{"compound": "CaZn2Bi2", "space_group": "P-3m1", "method": "r²SCAN", "lowest optical-branch frequency at the BZ center (negative for an imaginary mode) [cm^-1]": 31.62}
{"compound": "Ga₅Al₃Bi₈", "space_group": "Amm2", "method": "PET-OMAD-S (machine-learned potential)", "lowest optical-branch frequency at the BZ center (negative for an imaginary mode) [cm^-1]": 26.92}